First-principles data

According to HSE06 hybrid DFT, Ga-site Nb in ordered Ga0.5Al0.5Sb (P-4m2, tetragonal) (ordered alloy) has a distance between Nb and its nearest neighbor Sb in the 0 charge state of 2.73 Å and an off-centre displacement of the Nb atom at charge 0 of 0.03 Å.